Computed values

1. amorphous InGaZnO₄ (a-InGaZnO₄), O atom (bonded to 2 In, 1 Ga and 1 Zn; 3.12 Å from the defect) at an O vacancy holding one H (charge +1; as H on metal; the missing O was bonded to 1 In, 2 Ga and 1 Zn; nearest metals Zn at 2.0 Å, Ga at 2.2 Å, In at 2.3 Å, Zn at 3.3 Å and Ga at 3.4 Å): r2SCAN meta-GGA (remark: not checked against measurements; a learned potential made the glass; includes a lasting rearrangement of the glass; without the cell's charged background, about 0.2 eV higher per unit of positive charge; with the core hole its sign may differ) O 1s binding energy shift in the initial-state approximation, relative to the O mean in the pristine film -0.08 eV, initial-state O 1s core-level binding energy shift relative to the same atom in the defect-free structure -0.07 eV